{"compound": "Ge vacancy near the GeO2/Ge(001) interface", "system": "at a depth of 0.1 Å in amorphous GeO2 from interface 2, with 1 Ge and 3 O nearest neighbors", "method": "HISS", "remark": "one site in one model; shallow levels aren't counted; includes a wider rearrangement of the stack", "defect charge stable across the Ge bandgap [e]": 0.00}